First-principles data

LDA run on Ni2Ag2In5Bi (P3m1), at 1 GPa finished: N(E) within ~0.2 eV of EF = 0.457 states/eV per atom
PBEsol run on BaCaCuZn4Ge3 (P-4m2) finished: N(E) within ~0.4 eV of EF = 0.324 states/eV per atom